First-principles data

Mn3Al9Si (P63/mmc) by r2SCAN -> average energy of a set of vacancies 1.21 eV
FeCo$_{6}$Al$_{5}$ (Cmmm, no. 65) by r2SCAN -> average energy of a set of vacancies 1.56 eV
Ti3Co4Ga (R-3m) by r2SCAN -> average energy of a set of vacancies 1.55 eV
LuGaGe$_{2}$ (P4/mmm, no. 123) by r2SCAN -> average energy of a set of vacancies 0.30 eV
Ba$_{6}$Mg$_{7}$ (R-3m, no. 166) by r2SCAN -> average energy of a set of vacancies 0.58 eV
Mo$_{9}$NiSi$_{6}$ (I-42m, no. 121) by r2SCAN -> average energy of a set of vacancies 0.79 eV
LuCuIn (P-62m) by r2SCAN -> average energy of a set of vacancies 1.27 eV
SrPtSi (P2$_{1}$3, no. 198) by r2SCAN -> average energy of a set of vacancies 2.32 eV